Calculated properties

Compound	Space group	System	Functional	Remark	Result	expt.
Pd4AuSn	C2/m	-0.75% uniaxial strain along [001]	r²SCAN	-	a 8.852 Å; lattice parameter b 3.964 Å; lattice constant c 5.769 Å; density 12.78 g/cm³; average nearest-neighbor distance ⟨dNN⟩ 2.794 Å; distance from gold to the closest atom in its first coordination shell 2.814 Å	-
BiAsS3	Pmn21, No. 31	-	r2SCAN+D3(BJ)	-	calculated energy band gap 1.25 eV	-
Co4Ti3Al	Im-3m	-	r²SCAN	-	atomic volume 12.8 A^3/atom	-
Al2RhNi	P3m1, No. 156	lattice fixed to that of NiCuAl2	rSCAN	-	N(E) within ~0.2 eV of EF 0.561 states/eV per atom; mean Fermi velocity ⟨vF⟩ 4.257 10⁵ m/s	-
InCo2Y2	Immm, No. 71	-	HISS	doubtful: the cell isn't fully relaxed	N(E) within ~0.2 eV of EF 0.388 states/eV per atom; near-EF spin polarization -21.61 %; largest local spin magnetic moment μ_spin 1.805 Bohr magnetons	-
LiO (dilithium peroxide)	P42/mmc, No. 131	-	WC	doubtful: it includes the strain energy of another functional's geometry	ΔHf -1.10 eV per atom	Li2O2 (P63/mmc): formation enthalpy = -151.7 kcal/mol, or -1.645 eV/atom (298 K)
NiAl3 (nickel trialuminide)	Pmmm, No. 47	-	HSE	-	N(E) within ~0.2 eV of EF 0.313 states/eV per atom	-
HfTiZnGa	I-4m2	-	GGA-PBEsol	-	atomic volume 16.2 A^3/atom	-
Ni4MgSb	F-43m, No. 216	-	DFT-LDA	-	atomic volume 12.7 A^3/atom	-
NbTi3CN3	P3m1	-	GGA-PBEsol	-	ΔHf -1.20 eV per atom	-
VRhZn	P4/nmm	-3% biaxial strain in the (001) plane, other dimensions held	r²SCAN	doubtful: the average over energy may be far from the value at the Fermi level itself, and can even change the other way	N(E) within ~0.2 eV of EF 0.556 states/eV per atom	-
Al2InN3	I-4m2, No. 119	+3% uniaxial strain parallel to [110]	r²SCAN	without LO-TO splitting	ω_max(Γ) 723 1/cm	-
RbIrTe2	P63/mmc	on the lattice of CsIrTe2	HSE	-	calculated energy band gap 1.47 eV	-
Al3As2N	Cmc21, No. 36	-	r²SCAN	doubtful	electron band mass 0.40 m₀	-
YGe3	Cmcm, No. 63	(010) biaxial strain, ε = +2.4%	HSE	-	atomic volume 21.2 A^3/atom	-
Hg2MgSe2Te	Imm2, No. 44	-	r²SCAN	without LO-TO splitting	ω_max(Γ) 278 1/cm	-